DFT results

MgZn2O3 [P3m1] was studied in DFT (PBEsol), where its formation energy per atom equals -1.89 eV atom⁻¹. Within DFT (r2SCAN), barium lanthanum tantalum oxide (Ba₂LaTaO₆) [C2/m] (biaxially strained by -3% in the (001) plane, cell otherwise fixed) is found to have a lowest zone-centre optic mode frequency (negative when imaginary) of 88.30 1/cm, a direction-averaged optical dielectric constant of 4.375 and a zero-frequency electronic refractive index (directional average) of 2.092. CaMgZn₂Ga intermetallic [I-4m2] was studied in DFT (r2SCAN), where its computed band-gap energy equals 0.00 eV. Within DFT (r2SCAN), cadmium mercury zinc selenide (Cd₃HgZn₂Se₆) [P3m1] is found to have a formation energy per atom of -0.68 eV atom⁻¹. La₂O₂ClI [P4mm] was studied in N12, where its computed band-gap energy equals 2.95 eV. strontium tin vanadium oxide (SrSnV₂O₈) [P-3m1] (biaxially strained by -4.5% in the (11-20) plane, cell otherwise fixed) was studied in DFT (PBEsol), where its strain energy per atom equals 35.57 meV per atom and its mean in-plane stress σ_∥ (positive = tensile) equals -9.095 GPa. SrCaNI [P-3m1] (-1% biaxial strain in the (0001) plane) was studied in WC, where its computed band-gap energy equals 2.03 eV. Ba2As2O7 [Imma] was studied in hybrid DFT (HSE06), where its theoretical density equals 6.254 g cm⁻³, its average distance from each atom to its closest neighbor equals 1.949 Å, its a-axis lattice constant equals 7.383 Å, its b-axis lattice constant equals 10.10 Å, its cell parameter along the c axis equals 7.644 Å and its mean As-site bond distance (CN = 6) equals 1.900 Å.